{"formula": "amorphous SiO2 surface bearing 4.1 OH groups per nm²", "case": "reaction OH* + Hacac → acac* + H2O (Hacac = acetylacetone (enol)), 1.45 nm² supercell", "xc": "r²SCAN+rVV10", "remark": "not checked against measurements; one patch of a glass that a learned potential made; the slab has a lower form", "ΔE_r for forming the adsorbed products from the non-interacting reactants [eV]": -0.11, "overall reaction energy, separated reactants to separated products [eV]": 0.42, "product desorption energy [eV]": 0.53}
{"formula": "a-InGaZnO4 (low density, 5.53 g/cc)", "case": "In atom (bonded to 5 O at 2.07 to 2.39 Å), defect-free quenched configuration #5", "xc": "LAK on r²SCAN geometries", "remark": "such values missed their lab check, which had only other elements; a learned potential made the glass; the sign means little, as η is near 1", "¹¹⁵In nuclear quadrupole coupling constant (C_Q) [MHz]": 187}
{"formula": "gas-phase ion-pair formation e⁻ + MoCl5(NHtBu) → MoCl5⁻ + NHtBu⁺ (rearranged) + e⁻", "xc": "ωB97M-V//ωB97X-D3(BJ)", "remark": "not checked against measurements; far from the other functionals; the neutral has a lower form", "thermochemical reaction threshold ΔE(0 K) [eV]": 1.70}
{"formula": "diamond cubic Si", "sg": "Fd-3m", "case": "Se on Si's site next to Se on Si's site, net spin 0 μB at charge +2 and 1 μB at charge +1", "xc": "DFT (r2SCAN)", "remark": "such values missed their lab check", "0 K emission peak width (FWHM) for capture of a CBM electron by the +2 charge state [eV]": 0.05, "luminescence band width at 0 K for capture of a hole by the defect with charge +1 [eV]": 0.05}
{"formula": "Si(nPr)(OMe)3 adsorbed on bare Mo(110)", "case": "coverage 0.65 per nm², intact", "xc": "r²SCAN+rVV10", "remark": "at best metastable, as a reacted form is lower in r2SCAN+rVV10", "energy cost of deforming the surface to its adsorbed geometry [eV]": 0.13, "adsorbate deformation energy [eV]": 0.38, "adsorbate-surface interaction energy E_int at the adsorbed geometry [eV]": -2.45, "nonlocal correlation contribution to the adsorption energy (dispersion) [eV]": -0.80}
{"formula": "gas-phase dissociation Se(OEt) → Se + OEt", "xc": "PBE0-D3(BJ)//ωB97X-D3(BJ)", "remark": "not checked against measurements; a structure keeps a stray imaginary mode", "energy required to break the bond at T = 0 K [eV]": 2.32}
{"formula": "SiGe (F-43m) at a substitutional P doping level of 8.7×10²⁰ cm⁻³ (Ge-site dopant fraction x = 3.7%)", "case": "ordered alloy phase, periodic dopants in the neutral charge state, undoped r2SCAN lattice vectors, spin-orbit effects omitted", "xc": "HSE06 on r²SCAN geometries", "remark": "not checked against measurements", "doped-to-undoped band velocity ratio at the Fermi surface, corrected for supercell band folding": 0.99, "spectral weight retained by the unfolded band at E_F [%]": 95, "site-projected band weight on P (Fermi surface) [%]": 5.3, "replaced-atom character of the undoped band at the Fermi surface [%]": 2.0}
{"formula": "monoclinic HfO2", "case": "S_O, charge -1, spin 1/2, on the O site with 3 Hf at a mean 2.08 Å, about C1 symmetry, nucleus: S with 3 Hf at 2.37 to 2.52 Å and 2 O at 2.66 to 2.70 Å, part of the defect, 2.39 Å from the atom with the most spin", "xc": "hybrid DFT (HSE06)", "remark": "the isotropic part lacks core polarization", "smallest-magnitude principal component of A(³³S) [MHz]": -3.34, "³³S principal hyperfine coupling constant of intermediate magnitude [MHz]": -3.69, "³³S HFC tensor principal component (largest in magnitude) [MHz]": -4.13}